Calculated properties

* (20-1) monoclinic Gd2O3 surface, O termination above O and 2 Gd, from the bulk band edges: hybrid DFT (HSE06) VBM depth below vacuum 6.97 eV
* (001) ordered Hg0.25Cd0.75Te surface (I-42m, tetragonal), half a plane of Cd termination above 2 Te, from the bulk band edges: hybrid DFT (HSE06) VBM depth below vacuum 5.38 eV
* BaMg2Bi2 (I4/mmm), (101) surface, ending in half a plane of Ba over Mg, from the bulk band edges: r2SCAN+rVV10 VBM depth below vacuum 2.65 eV
* (0001) TiP2O6F2 surface (P-3, trigonal), F termination above P, from the bulk band edges: hybrid DFT (HSE06) VBM depth below vacuum 9.70 eV
* (010) Na3HoCl6 surface (P21/c, monoclinic), Cl termination above Cl, from the bulk band edges: hybrid DFT (HSE06) (remark: 4f levels left out) VBM depth below vacuum 8.62 eV
* (110) Lu2Cu2O5 surface (Pna21, orthorhombic), CuO termination above half a plane of Lu, O and Lu, from the bulk band edges: DFT (r2SCAN) VBM depth below vacuum 4.78 eV
* K2Hg3Ge2S8 (C2), (10-1) surface, ending in 2 S over 2 S and Ge, from the bulk band edges: hybrid DFT (HSE06) VBM depth below vacuum 6.09 eV
* (101) ZnTiN2 surface (I-42d, tetragonal), half a plane of N termination above Zn, from the bulk band edges: DFT (r2SCAN) VBM depth below vacuum 6.21 eV
* (001) ordered Mg0.25Zn0.75S surface (Pm, monoclinic), ZnS termination above ZnS and MgS, from the bulk band edges: hybrid DFT (HSE06) VBM depth below vacuum 6.89 eV
* (001) ScNbIr2Sb2 surface (Pmn21, orthorhombic), half a plane of Ir termination above Ir and NbSb, from the bulk band edges: hybrid DFT (HSE06) VBM depth below vacuum 4.24 eV
* (110) ordered Ga0.25Al0.75N surface (P-43m, cubic), GaAlN2 termination above Al2N2, from the bulk band edges: DFT (r2SCAN) VBM depth below vacuum 6.40 eV
* Ba2Gd(BO3)2Cl (P21/m), (100) surface, ending in O over Ba, from the bulk band edges: hybrid DFT (HSE06) VBM depth below vacuum 6.63 eV
* Ba2LaBiO6 (C2/m), (100) surface, ending in O over 2 Ba, from the bulk band edges: hybrid DFT (HSE06) VBM depth below vacuum 5.11 eV
* (2-1-14) MnInGaF6 surface (P312, trigonal), 2 F (out of MnInGaF4) termination above F, MnInGaF2 (out of MnInGaF4) and F, from the bulk band edges: hybrid DFT (HSE06) VBM depth below vacuum 6.86 eV
* (110) Hg2SnSe4 surface (I-4, tetragonal), half a plane of Se termination above Se and HgSn, from the bulk band edges: hybrid DFT (HSE06) VBM depth below vacuum 6.33 eV
* (10-2) monoclinic PrSc3(BO3)4 surface, half a plane of B4O12 termination above PrSc3, from the bulk band edges: hybrid DFT (HSE06) (remark: 4f levels left out) VBM depth below vacuum 8.60 eV
* BaLa2NiO5 (Immm), (011) surface, ending in half a plane of Ba over O, from the bulk band edges: hybrid DFT (HSE06) VBM depth below vacuum 3.60 eV
* (001) La4Cu6MnS10 surface (P-1, triclinic), half a plane of S termination above Cu, from the bulk band edges: hybrid DFT (HSE06) VBM depth below vacuum 5.68 eV
* (010) Pr(SO4)Cl surface (P21/c, monoclinic), Pr termination above O, from the bulk band edges: DFT (r2SCAN) (remark: 4f levels left out) VBM depth below vacuum 6.71 eV
* (110) Cu2SiSe2S surface (Cmc21, orthorhombic), SiSeS termination above Cu, from the bulk band edges: DFT (r2SCAN) VBM depth below vacuum 5.17 eV
* Li2O2 (C2/m), (110) surface, ending in Li over O, from the bulk band edges: hybrid DFT (HSE06) VBM depth below vacuum 5.40 eV
* (110) Sc3SbO7 surface (C2221, orthorhombic), half a plane of O termination above 2 O, O, Sc2Sb2, O, 2 O, 2 O and O, from the bulk band edges: DFT (r2SCAN) VBM depth below vacuum 7.09 eV
* (001) ordered Ge0.3125Si0.6875 surface (Cm, monoclinic), half a plane of Ge termination above Ge and Ge, from the bulk band edges: DFT (r2SCAN) VBM depth below vacuum 4.71 eV
* (010) wolframite-type MnWO4 surface, 2 O termination above Mn, from the bulk band edges: r2SCAN+U VBM depth below vacuum 5.96 eV